Computed values

With r2SCAN + spin-orbit coupling, we obtain for Hf2CoGa (space group P21/m) a magnetocrystalline anisotropy constant of 0.21 MJ/m³ and a magneto-crystalline anisotropy energy E_MCA of 0.089 meV per magnetic atom.

Calculations on the 197Au Mössbauer spectrum of Nb3AuGa2 (space group Cmmm) with r²SCAN yield a nuclear quadrupole splitting of Au of -3.11 mm/s, a V_zz(Au) of -29.0 ×10²¹ V/m² and an asymmetry parameter of the electric field gradient at Au of 0.27.

Calculations on a vacancy on the O sublattice in cubic Y2O3 with r2SCAN with HSE06 band edges (remark: further charges may be stable) yield a 0–0 transition energy for hole capture starting from charge state +1 of 2.97 eV.

With r²SCAN, we obtain for ordered Mg0.8Hg0.2S (space group R3m) a Mg root mean square displacement (1D RMSD) at 298 K of 0.116 Å, a Hg root mean square displacement (1D RMSD) at 298 K of 0.184 Å and a S root mean square displacement (1D RMSD) at 298 K of 0.118 Å.

With r2SCAN + spin-orbit coupling, we obtain for BaSnS2 (space group P21/c) a ratio of electrical conductivity to relaxation time at 900 K without doping of 2.5e-05 ×10¹⁸ per Ω m s.

Calculations on interstitial H in RhF3 (space group R-3c) with HSE06 yield a transition level ε(−1/0) measured from the VBM of 2.53 eV and a transition level ε(−1/0) measured down from the CBM of 0.62 eV.

Calculations on In on Cu's site in Cu2InBSe4 (space group I-4) (site 2c at 0 0.5 0.25) with HSE06 yield a transition level ε(+1/+2) measured from the VBM of 1.00 eV, a transition level ε(+1/+2) measured down from the CBM of 0.72 eV, a transition level ε(0/+1) measured from the VBM of 1.00 eV and a transition level ε(0/+1) measured down from the CBM of 0.71 eV.

Calculations on Ba3Sc2S6 (space group I4/mmm) with r2SCAN + spin-orbit coupling yield an intrinsic a-axis thermopower at 600 K of 231 μV/K and an undoped c-axis Seebeck coefficient at 600 K of -1380 μV/K.